crystal, symmetry, system, theory, remark, result
gaseous TeMe(SMe), -, name: (methanethiolato)(methyl)tellurium, binary-encounter-Bethe (BEB) theory on G0W0 levels//ωB97X-D3(BJ), not checked against measurements, total electron-impact ionization cross section at 70 eV 16.3 Å²; total electron-impact ionization cross section at 100 eV 15.1 Å²; total electron-impact ionization cross section at 200 eV 11.2 Å²; total electron-impact ionization cross section at 500 eV 6.28 Å²; total electron-impact ionization cross section at 1000 eV 3.72 Å²
amorphous 10:1:1 indium-gallium-zinc oxide, -, "O atom (bonded to 3 In and 1 Zn; 2.64 Å from the defect) at an O vacancy with one H 2.5 Å away (charge -1; as H on metal; the missing O was bonded to 2 In and 1 Ga; the metals nearest to the vacant site are In at 1.4 Å, Ga at 1.6 Å, In at 2.2 Å, In at 3.2 Å and In at 3.5 Å)", LAK on r²SCAN geometries, "such values missed their lab check; a learned potential made the glass; metals trap two of the electrons, and in HSE06 such forms are almost never as stable as charge +1", quadrupole coupling C_Q of ¹⁷O 3.19 MHz
bare rutile TiO2(110), -, "O atom (in CH3O; bonded to C, and to Ti of the surface) of the adsorbed product of the step MeOH → OMe* + H* (MeOH dissociates at a bond to H), coverage 0.87 per nm²", r²SCAN ΔSCF on r²SCAN+rVV10 geometries, not checked against measurements; the product may have lower forms, core-level O 1s binding-energy shift (relative to O bonded to H and C in gaseous MeOH) -2.09 eV; initial-state part of the O 1s shift (relative to O bonded to H and C in gaseous MeOH) 1.39 eV; final-state (screening) part of the O 1s shift (relative to O bonded to H and C in gaseous MeOH) -3.48 eV
monoclinic ZrO₂, "P2₁/c, No. 14", "Al atom occupying a Zr lattice site paired with a Ta atom occupying a Zr lattice site, charge +1, spin 1/2, about C1 symmetry, nucleus: O with 3 Zr at 2.04 to 2.19 Å, 2.78 Å from the atom with the most spin", HSE06, "a lower, rearranged state exists", principal ¹⁷O hyperfine value (smallest in size) -1.12 MHz; principal ¹⁷O hyperfine value (middle in size) -1.45 MHz; principal ¹⁷O hyperfine value (largest in size) -21.6 MHz; core-polarization part of the isotropic ¹⁷O hyperfine coupling 5.59 MHz
"aqueous cleavage of the Ge-Ge bond of GeH2-Ge on an edge of a ten-atom cage cut from germanium and capped with H, as on a (100) face (a cluster model of germanium) by HF", -, "3 extra explicit H2O, [etchant] = 1 M, direct route, no adduct", r²SCAN-D4/SMD//B3LYP-D4, this method missed its lab check, "Gibbs energy of the reactant complex relative to the separated reactants (25 °C) 23.9 kJ/mol; Gibbs energy of the transition state relative to the separated reactants (Ge-F forms, Ge-Ge breaks and 4 H transfers, 25 °C) 155.4 kJ/mol; Gibbs energy of the product complex relative to the separated reactants (25 °C) 50.0 kJ/mol"
4H-SiC, -, "Si antisite on the C site paired with O in an interstitial position, k configuration on the C sublattice, M(q = +1) = 1 μ_B, M(q = 0) = 0 μ_B", HISS, one charge is never the lowest (negative U), mass-weighted displacement ΔQ between the charge states (+1/0) 2.09 amu^½ Å; largest displacement of an atom between the charge states (+1/0) 0.22 Å
product complex of the gas-phase protolysis Ta((CH3)3CN)(N(CH3)2)3 + (CH3)3CNH2 → Ta((CH3)3CNH)((CH3)3CN)(N(CH3)2)2 + HN(CH3)2, -, S = 0, ωB97X-D3(BJ), -, H-N distance (bond that the reaction forms) 1.02 Å; H-N Mayer bond order (bond that the reaction forms) 0.95
MgZn₇Se₈, "F4̄3m, No. 216", "Cl in an interstitial position, chemically ordered alloy", r²SCAN with HSE06 band edges, a lower state may be missing, highest stable charge 1 e; lowest stable charge -1 e
Si₀.₅Ge₀.₅(100)-(2×1) slab with every dimer atom bonded to a single Cl, -, "etch step H(g) → H (on the site's own Ge), with the surface's Ge-Si and Ge-Cl parted, and Si-Cl formed (the first reaction of H• near the Ge-Si back bond of (*Si)GeCl3; once the site has reacted with 2 Cl2), starting geometry around one Ge atom: Ge-Cl bonds of 2.17, 2.17 and 2.17 Å, Ge-Si bond of 2.52 Å, in a cell of 1.22 nm²", transition-state theory on RPBE//r²SCAN+rVV10, r2SCAN+rVV10 missed its lab check on barriers; another bond may react more easily; includes the strain of a crowded layer; one random arrangement of the alloy; semilocal DFT tends to lower or remove radicals' barriers; the path was followed in a higher electronic state, "log10 of the rate of crossing the barrier in s⁻¹ (from the gas at 1 Torr, per free site, 25 °C) -2.7; log10 of the rate of crossing the barrier in s⁻¹ (from the gas at 1 Torr, per free site, 250 °C) 0.6; log10 of the rate of crossing the barrier in s⁻¹ (from the gas at 1 Torr, per free site, 600 °C) 2.4"
adsorbed CH₃C(C)CH₂ on the Al-terminated ZrAl₃(110) slab in the D0₂₃ structure, -, -, r²SCAN+rVV10//rev-vdW-DF2, the same calculation in rev-vdW-DF2 missed its lab check, formation energy (against CH4(g) and H2(g)) 4.32 eV
α-Al₂O₃, "R3̄c, No. 167", "Ca atom occupying an Al lattice site paired with a vacant O site, charge -1, atom: Ca with 5 O at 2.10 to 2.43 Å, part of the defect", HSE06 ΔSCF on r²SCAN geometries, "such values missed their lab check, which had only other elements", core-level Ca 2p binding-energy shift (relative to Ca on Al's site at charge -1) -0.01 eV
"substitutional Ge_(1−x)Be_x (Fd-3m, x = 3.12%, [Be] = 1.4×10²¹ cm⁻³)", -, "periodic dopants in the neutral charge state, undoped r2SCAN lattice vectors, spin-orbit effects omitted, bottom of the conduction band taken at L", TASK on r²SCAN geometries, the same calculation in HSE06 missed its lab check, rise of the absorption edge (undoped host with as many holes in jellium) 1.373 eV; optical effective mass (undoped host with as many holes in jellium) 0.345 m_e; unscreened plasma energy (undoped host with as many holes in jellium) 3.31 eV